Computed values

Y3CuIn3Ge2 (P-62m, No. 189) | r2SCAN | average Y Bader charge 1.59 e | average Cu Bader charge -0.71 e | average In Bader charge -0.32 e | average Ge Bader charge -1.55 e
ZnSn3(P2O7)2 (P21/c, No. 14) | r2SCAN | average Zn Bader charge 1.45 e | average Sn Bader charge 1.52 e | average P Bader charge 3.88 e | average O Bader charge -1.54 e
BiGa2AlO6 (C2/c, No. 15) | r2SCAN | average Bi Bader charge 2.02 e | average Ga Bader charge 1.96 e | average Al Bader charge 2.57 e | average O Bader charge -1.42 e
Ba2RhAgIn6 (P-3m1, No. 164) | r2SCAN | average Ba Bader charge 1.13 e | average Rh Bader charge -0.92 e | average Ag Bader charge -0.38 e | average In Bader charge -0.16 e
Cs2GaNpBr6 (C2/m, No. 12) | r2SCAN+U | average Cs Bader charge 0.88 e | average Ga Bader charge 0.70 e | average Np Bader charge 1.97 e | average Br Bader charge -0.74 e
CaNi5Ge3 (P4/mbm, No. 127) | r2SCAN | average Ca Bader charge 1.41 e | average Ni Bader charge -0.15 e | average Ge Bader charge -0.21 e
ScPt3 (P63/mmc, No. 194) | r2SCAN | average Sc Bader charge 1.72 e | average Pt Bader charge -0.57 e
Hf2Pt2InBi (I-42d, No. 122) | r2SCAN | average Hf Bader charge 1.78 e | average Pt Bader charge -1.90 e | average In Bader charge 0.29 e | average Bi Bader charge -0.05 e
Rb2GeTe2Se (C2/m, No. 12) | r2SCAN+rVV10 | average Rb Bader charge 0.80 e | average Ge Bader charge 0.71 e | average Te Bader charge -0.76 e | average Se Bader charge -0.79 e
KBi4S6 (Cmcm, No. 63) | r2SCAN+rVV10 | average K Bader charge 0.83 e | average Bi Bader charge 1.24 e | average S Bader charge -0.97 e
Mg2Zn (Pnma, No. 62) | r2SCAN | average Mg Bader charge 1.41 e | average Zn Bader charge -2.82 e
K2MgHfTe4 (P2/m, No. 10) | r2SCAN+rVV10 | average K Bader charge 0.78 e | average Mg Bader charge 1.64 e | average Hf Bader charge 1.92 e | average Te Bader charge -1.28 e